γ-Ti₃O₅ in C2/c, monoclinic was studied in r2SCAN+U, where its ΔEf equals -3.2 eV atom⁻¹. In experiments on Ti3O5 (C2/m), the formation enthalpy is -2450 kJ/mol (298 K).
monoclinic FeC₆N₂H₆S₂Cl₂ in C2/c, monoclinic was studied in r2SCAN+rVV10, where its mass density equals 2.11 g/cm^3, its decomposition energy ΔEd (compound minus competing phases) equals 281 meV per atom and its atomization energy per atom equals 4.57 eV atom⁻¹.
monoclinic CuC₅H₆O₄·H₂O in P2₁/c, monoclinic was studied in r2SCAN+U+rVV10, where its mass density equals 2.16 g/cm^3 and its decomposition energy ΔEd (compound minus competing phases) equals 131 meV per atom.
Within r2SCAN+U, MnZrO3 in R-3 is found to have a shear modulus of elasticity of 56 GPa and a Young's modulus of elasticity of 150 GPa.
orthorhombic BaAg₂SiTe₄ in I222, orthorhombic was studied in r2SCAN+rVV10, where its shear modulus of elasticity equals 13 GPa and its Young's modulus of elasticity equals 34 GPa.
Within r2SCAN meta-GGA, cubic MnNi₇ in Fm3̄m, cubic is found to have a bulk modulus B of 205 GPa.
Within r2SCAN meta-GGA, the (1 0 0) face of tetragonal Li₂MgGeTe₄ in I4̄, tetragonal is found to have a γ_surf of 0.4 J/m^2.
monoclinic B₄C in Cm, monoclinic was studied in r2SCAN meta-GGA, where its shear modulus of elasticity equals 212 GPa and its Young's modulus of elasticity equals 495 GPa. In the lab, B4C (R-3m) shows a shear modulus of 187 GPa (ceramic). In the lab, B4C (rhombohedral, R-3m) shows a Young's modulus of 448 GPa.
Within r2SCAN meta-GGA, the (401) surface of Sr4Ni3C5 in C2/m (no spin) is found to have a γ_surf of 0.9 J/m^2.
The (2 0 1) face of monoclinic V₈MoCr₂ in C2/m, monoclinic was studied in r2SCAN meta-GGA, where its γ_surf equals 2.7 J/m^2.
orthorhombic La₂Os in Pnma, orthorhombic was studied in revTPSS, where its ΔEf equals 0.0 eV atom⁻¹.
Within r2SCAN+rVV10, tetragonal C₄H₁₂NBr in P4/nmm, tetragonal is found to have a shear modulus of elasticity of 8 GPa and a Young's modulus of elasticity of 21 GPa.